Crystal  Space group  Case  Theory  Result
Ca2O8SeW  P2/c  +0.75% axial strain in the [100] direction  N12-SX  theoretical band-gap energy 6.0 eV
Ta3Ti2W3  Immm  8 GPa  r²SCAN  unit cell dimension a 3.197 Å; b-axis lattice constant 4.484 Å; lattice constant c 18.14 Å; density ρ 15.20 g/cm3; mean NN distance 2.704 Å; shortest Ti–neighbor distance in the first coordination shell 2.655 Å
CoTa  P4/nmm  -  BLYP  net spin moment 0.2 Bohr magnetons per atom
N2NbTiZr  R3m  -  PET-OMat-S (machine-learned potential)  Voigt–Reuss–Hill shear modulus 97.05 GPa; polycrystalline Young's modulus (Hill) 252.7 GPa; elastic stiffness coefficient c11 364.4 GPa; elastic stiffness coefficient c12 118.8 GPa; elastic stiffness coefficient c13 149.2 GPa; elastic stiffness coefficient c33 350.2 GPa
GeN4SnZn2  Pmn21  under biaxial strain of +0.75% in the (010) plane  DD-r²SCANH  theoretical band-gap energy 1.9 eV
K2MgP2Rb2  R-3m  -  GGA-PBEsol  average volume per atom 38 Å³ per atom
Cs2F6FeRb  I4/m  NM calculation  GGA-PBEsol  average volume per atom 18 Å³ per atom
AuSr4Zn3  Pmm2  -  r²SCAN+rVV10  N(E) within ~0.2 eV of EF 0.743 states/eV per atom
NpSi  P21/m  -  MS-B86bl  N(E) within ~0.4 eV of EF 2.155 states/eV per atom; maximum atom-resolved spin moment 3.440 μ_B
CoHfScZn  P4mm  -  r²SCAN  N(E) within ~0.2 eV of EF 0.553 states/eV per atom; average electron speed at the Fermi level 3.531 10⁵ m/s; spin polarization ratio near the Fermi energy 15.41 %; maximum atom-resolved spin moment 1.414 μ_B
C16H48Ge4Al2P2  P-1  -  GW (G0W0 from PBE)  theoretical band-gap energy 6.0 eV
Cs2F5NbORb  I4mm  -  r²SCAN  average volume per atom 21 Å³ per atom